We ran AM05 on AcAg2BSe3S [P1] (remark: doubtful: it includes the strain energy of another functional's geometry) and found that its energy of formation is -0.73 eV per atom.
When HgPb4S3Se2 [I4mm, No. 107] is calculated with HSE06, the energy of formation is -0.46 eV per atom.
We ran GAM on PbMgP2 [I-42d, No. 122] and found that its energy of formation is 0.17 eV per atom.
We ran PBEsol on AlGa3InAs5 [R3m, No. 160] and found that its energy of formation is -0.30 eV per atom.